Within harmonic transition-state theory on RPBE//rev-vdW-DF2, the surface reaction CHCHCHCH(C)O_ads → CHCCHCH(C)O_ads + H_ads on single-crystal Mo(111) is found to have a base-10 logarithm of the forward reaction rate constant in s⁻¹ at 200 °C of 5.3, a base-10 logarithm of the forward reaction rate constant in s⁻¹ at 300 °C of 6.7, a base-10 logarithm of the forward reaction rate constant in s⁻¹ at 400 °C of 7.7 and a log10 kb (s⁻¹ per site, unit coverages) at 300 °C of 6.0.
Within r2SCAN+rVV10, the reaction La* + 3 F* + HCl(g) → La vacancy + LaF2Cl(g) + HF(g) at a top La atom (originally bonded to 9 F) on (0001) surface of LaF₃ (1.33 nm² cell) (remark: this method missed its lab check on which materials etch) is found to have a net reaction energy per atom removed of 6.30 eV.
Within LAK on r2SCAN geometries, the 24 Ga atoms in a-InGaZnO₄ (defect-free, quenched sample 2) (remark: such values missed their lab check; a learned potential made the glass) is found to have a mean absolute ⁷¹Ga quadrupolar coupling constant C_Q over all sites of 18.0 MHz, a mean absolute ⁷¹Ga C_Q of the 17 GaO4 sites of 18.2 MHz and a mean absolute ⁷¹Ga C_Q of the 7 GaO5 sites of 17.5 MHz.
the reaction CH3CH2I* → C2H5* + I* on Ir(111) was studied in RPBE//rev-vdW-DF2 (remark: further bonds break past the saddle), where its forward activation barrier from the adsorbed reactant equals 0.28 eV and its ETS relative to the gas-phase reactant equals 0.13 eV.
The band of the rock of CH2 bonded to C and N (mixed with the rock of CH3 bonded to C; rock of NH2 bonded to Si; the lower in wavenumber of 2 such; one mode per cell) at the reacting site after the step N-H* + Hf(NEtMe)4 → N-Hf(NEtMe)3* + HNEtMe on β-Si₃N₄(0001) with NH₂ and NH coverages of 6.0 and 6.0 nm⁻² (1.5 nm² cell) was studied in rev-vdW-DF2 (remark: such values missed their lab check in r2SCAN+rVV10; the product may have lower forms), where its wave number (harmonic) equals 794 1/cm.
Within GGA-PBEsol, Rh self-interstitial diffusion along the Σ3 (112)[11̄0] symmetric tilt GB in CsCl-type RhAl (remark: not checked against measurements) is found to have a migration activation energy Ea,m parallel to [11̄0] of 0.68 eV, a migration activation energy Ea,m parallel to [111̄] of 1.27 eV, an excess migration barrier over bulk for the easiest direction of 0.14 eV and a migration barrier in the easiest direction minus the bulk's, plus the segregation energy of -2.39 eV.
titanium-doped ZrO₂ in the polar Pca2_1 phase, Ti on 6.25% of cation sites ((001) film at -2% biaxial strain, one quasi-random Zr30Ti2O64 cell, single domain, axis 1 the long one and 3 along the polarization as counted from fluorite) was studied in r2SCAN+rVV10 (remark: not checked against measurements), where its elastic stiffness coefficient c44 (Voigt notation) equals 89 GPa, its elastic stiffness coefficient c55 (Voigt notation) equals 98 GPa and its elastic stiffness coefficient c66 (Voigt notation) equals 144 GPa.
Within GGA-PBEsol, the Σ5 (790)/(11 -3 0)[001] asymmetric tilt grain boundary in bcc Ta (remark: the same calculation in r2SCAN missed its lab check) is found to have a grain boundary formation energy of 1.579 J/m2.
Tricarbonyl(trimethylenemethane)ruthenium adsorbed on a full inhibitor layer of butanethiol (bound by BuSH → C4H9S* + ½ H2; 5.4 per nm²) on bare Pt(111) surface (1.67 nm² cell) was studied in transition-state theory on optB88-vdW//r2SCAN+rVV10 (remark: not checked against measurements; with estimated vibrations), where its base-10 logarithm of the rate constant for desorption of the intact molecule in s⁻¹ at 150 °C equals 12.4.
gaseous TaEtF4 was studied in PBE0-D3(BJ), where its Ta-C bond length (central atom to ligand) equals 2.123 angstrom, its shortest Ta–F bond distance between the central atom and a ligand equals 1.852 angstrom, its maximum Ta-F distance between the central atom and its ligands equals 1.878 angstrom, its partial charge on the central Ta from IAO population analysis equals 2.08 e and its QTAIM atomic charge q(Ta) at the central atom equals 3.01 e.
the gas-phase dissociative ionization e⁻ + PH(OMe) → PH⁺ + OCH3 + 2 e⁻ was studied in CCSD(T)//ωB97X-D3(BJ) (remark: not checked against measurements), where its thermochemical threshold at 0 K equals 13.45 eV.
A surface Ru atom (bonded to 9 Ru, and to N of the adsorbate; level with the adsorbate-free surface's top heavy atom; one of 2 alike) beside intact adsorbed N2H4 on pristine Ru(0001) (coverage 0.99 per nm²) was studied in r2SCAN+rVV10, where its shortest Ru-Ru bond distance equals 2.61 angstrom, its d_max(Ru–Ru) equals 2.75 angstrom and its Ru–N(ads) bond length equals 2.19 angstrom.
Within ωB97M-V/SMD//B3LYP-D4, the aqueous cleavage of the Si-O bond of SiF3-OSO2OH (a cluster model of SiO2 in sulfuric acid) by water (helped by H3PO4) (3 further explicit waters, etchant at 1 mol/L, associative path) (remark: this method missed its lab check) is found to have a Gibbs free energy change at 25 °C on going from the separated reactants to transition state 4 (breaking of the Si-O bond) of -35.3 kJ/mol and a relative free energy of the product complex (PC) at 25 °C, with the sum of the isolated reactants set to zero of -50.3 kJ/mol.
Within DFT-LDA, Sc,Ta-codoped polar orthorhombic HfO₂ (Pca2₁) with 12.5% Sc and 12.5% Ta on the cation sites (stress-free, one quasi-random Hf24Sc4Ta4O64 cell) (remark: not checked against measurements) is found to have a lattice constant a of 5.163 angstrom, a lattice parameter b of 4.952 angstrom and a unit-cell parameter c of 4.979 angstrom.
The band of the C-C stretch of CH bonded to two C and Hf (mixed with the skeletal bend at HfH bonded to five C, N and O; the lower in wavenumber of 2 such; one mode per cell) at the reacting site after the step O-Hf(C5H5)(NMe2)2* → O-HfH(C5H5)(NMe2)* + MeN=CH2 (earlier: HfCp(NMe2)3 binds at O-H and loses NMe2 as HNMe2) on α-cristobalite SiO2(101) with 4.9 single silanols per nm² (1.6 nm² cell) was studied in r2SCAN+rVV10 (remark: the product may have lower forms), where its bond length averaged over the stretching bonds equals 1.416 angstrom, its Cartesian spring constant between the bonded atoms along the internuclear axis equals 29.0 eV/Å² and its band composition (share of the assigned motion) equals 60 %.
Y-substituted wurtzite AlN (25% cation-site substitution) (stress-free, one quasi-random Al36Y12N48 cell) was studied in HSE (remark: not checked against measurements), where its lattice constant a equals 3.285 angstrom and its unit-cell parameter c equals 5.112 angstrom.
Within r²SCAN, ZrO₂:Cd (Pca2₁, 6.25% cation-site substitution, 3.12% of O sites vacant for charge balance) (stress-free, one quasi-random Zr30Cd2O62 cell) (remark: not checked against measurements) is found to have a VRH bulk modulus of 196 GPa and a shear modulus G (VRH) of 92 GPa.
Within PBE0-D3(BJ) on r2SCAN+rVV10 geometries, one H2 molecule in a-SiCN:H (21 at.% H, Si₄₆N₃₂C₂₆H₂₈) (at one cell's lowest site, centred 2.16 Å from the nearest atom of the undisturbed glass, closest contact H to H 2.15 Å) (remark: not checked against measurements; the glass is a bond-switching model; for the intact gas, which may also react with the glass) is found to have an E(host + dissolved gas) − E(host) − E(free gas) of -0.20 eV.
A surface Al atom (bonded to 3 O, and to O of the adsorbate; 0.5 Å above the adsorbate-free surface's top heavy atom) beside reacted acetylacetone (enol) (split into C5H7O2 (on Al) and H (on O)) on clean (0001)-oriented α-Al₂O₃ surface (coverage 0.73 per nm²) was studied in r2SCAN+rVV10 (remark: other products may be lower), where its shortest Al–O bond equals 1.71 angstrom, its Al-O bond length (max) equals 1.83 angstrom and its Al–O(ads) bond length equals 1.81 angstrom.
the aqueous cleavage of the Ge-Sn bond of GeH2(OH)-SnH3 (a cluster model of GeSn) by F⁻ (3 further explicit waters, etchant at 1 mol/L, direct path with no adduct) was studied in B3LYP-D4/C-PCM (remark: this method missed its lab check), where its increase in Gibbs energy at 25 °C across the pair of points setting the barrier in ωB97M-V equals 138.1 kJ/mol.
Within r²SCAN, a Zn atom (bonded to 3 O at 1.83 to 2.01 Å) in a-InGaZnO (In:Ga:Zn = 1:3:6) (defect-free, quenched sample 1) (remark: such values missed their lab check; a learned potential made the glass) is found to have a ⁶⁷Zn quadrupolar coupling constant C_Q of 55.8 MHz and an asymmetry ηQ of the quadrupole coupling tensor of 0.56.
Within ωB97X-D3(BJ), the gas-phase protolysis BCl3 + HN(CH3)2 → BCl2N(CH3)2 + HCl is found to have an activation entropy ΔS‡ at 298 K and 1 bar for the singlet pathway from isolated reactants of -164.3 J/(mol K) and a zero-point energy correction to the activation enthalpy from separated reactants (singlet pathway) of -3.1 kJ/mol.
A vanadium atom occupying a Be lattice site in bromellite (BeO) was studied in r²SCAN (remark: may be far off, from a poor partition), where its vanadium Bader net charge at a total defect charge of -3 equals 0.47 e.
anion-substituted WZ AlN ([P] = 4.17% of anions) (stress-free, Al48P2N46 cell, single domain) was studied in HSE (remark: not checked against measurements), where its elastic stiffness coefficient c11 (Voigt notation) equals 386 GPa, its elastic stiffness coefficient c12 (Voigt notation) equals 138 GPa, its elastic stiffness coefficient c13 (Voigt notation) equals 104 GPa, its elastic stiffness coefficient c33 (Voigt notation) equals 370 GPa and its elastic stiffness coefficient c44 (Voigt notation) equals 115 GPa.